| Formula | System | Theory | Remark | Energy of the transition state relative to the neutral passivated site alone and NH3 in the gas [eV] | Energy of the final state relative to the neutral passivated site alone and NH3 in the gas [eV] |
|---|---|---|---|---|---|
| SiO2 on Si0.75Ge0.25(001) with the in-plane lattice parameter of the Si0.75Ge0.25 fixed to that of Si | Si dangling bond (backed by two Si and one Ge, a model of the Pb1 centre) near the interface, 1.0 Å into the Si0.75Ge0.25 from interface 1, total charge 0, reaction: Si-H + NH3 → Si-NH2 + H2 | HSE06 hybrid DFT | one path at one site in one model; the bonds that change differ from those named; an end point may not be fully relaxed; not checked against measurements | 1.91 | 0.21 |